Computed values

DFT-PBE gives ordered Si<sub>0.5</sub>Ge<sub>0.5</sub> (001) in Pmma, #51 (5.6 Å slab, dangling bonds saturated with H) a distance between the film's outermost nuclei other than H of 4.069 Å and a shortest distance between two atoms other than H of 2.387 Å.